DFT results

1. Li2CaAs (R3m): r²SCAN density ρ 2.53 g/cm³, E_hull (compound itself excluded from the hull) 137 meV per atom, energy of cohesion 2.81 eV/atom
2. MgNiO2 (P4/mmm), temperature: 300: Boltzmann equation in PET-OMat, on a structure that the potential relaxed and DFT didn't (remark: without scattering by spins) lattice contribution to the thermal conductivity along b at room temperature (Boltzmann transport, ML interatomic potential) 34.07 W/m·K, c-axis κ_lat at room temperature from Boltzmann transport with a machine-learned force field 30.92 W/m·K
3. RuCu7H6 (Fm-3m): r²SCAN formation energy from the elements 0.15 eV/atom
4. Ca2FeOsO6 (R32): r²SCAN+U maximum local moment m_max 3.88 μ_B, spontaneous magnetization 0.00 T
5. KFePtO4 (P-1): r²SCAN+U maximum local moment m_max 3.96 μ_B, spontaneous magnetization 0.00 T, FM stabilisation energy against the most favourable competing order -1 meV per magnetic atom
6. PdSi12As6 (R-3): r²SCAN atomic volume 21.4 Å³ per atom
7. La2BiTe (R-3m): r²SCAN+rVV10 density ρ 7.26 g/cm³, E_hull (compound itself excluded from the hull) -1 meV per atom, energy of cohesion 4.95 eV/atom, density of states at the Fermi level 0.46 per eV per atom
8. LiCu2Sn (P63/mmc), spin-orbit: if heavy: the bands' velocities (r²SCAN, with PBEsol's spin-orbit correction) plasma frequency (r2SCAN, with any SOC correction) 6.09 eV
9. LiSr4CeCd4As7 (R3m): r²SCAN r2SCAN high-frequency relative permittivity 11.45
10. Nb5TcNi2B6 (Cm): r²SCAN formation energy from the elements -0.67 eV/atom
11. Sn4O7 (P42/m): r²SCAN density ρ 6.63 g/cm³, E_hull (compound itself excluded from the hull) 28 meV per atom, energy of cohesion 4.75 eV/atom
12. K3LiTe (P-6m2): r²SCAN G 4 GPa, Young's modulus 10 GPa
13. SnP2O7 (P63/m): a calculation of effective masses (r²SCAN on HSE06's structure, without spin-orbit coupling) splitting between the spin-up and spin-down conduction band minima 0.00 eV, interband spacing to the next-higher band at the electron band edge 0.90 eV, minimum energy spacing between the highest and second-highest valence bands near the band edge 0.00 eV, lowest hole effective mass in any crystal direction 1.80 mₑ, largest principal effective mass of holes 7.77 mₑ, splitting between the spin-up and spin-down valence band maxima 0.00 eV
14. WOs3 (P63/mmc): r²SCAN, quasi-harmonic to first order average linear CTE at room temperature (r2SCAN) 5.2 ppm/K, mean α_L (r²SCAN, 300–1000 K) 5.5 ppm/K, r2SCAN Grüneisen parameter γ at room temperature 2.22, r2SCAN thermal pressure coefficient at room temperature 6.17 MPa/K
15. AgScO2 (R-3m): an optimally tuned hybrid (PBE-based, with a spin-orbit correction) calculated lowest direct band gap minus fundamental band gap from the optimally tuned hybrid 1.10 eV
16. Hf3NiGe3 (10-1) surface (C2/m), ISPIN = 1: r²SCAN surface energy σ 1.86 J/m^2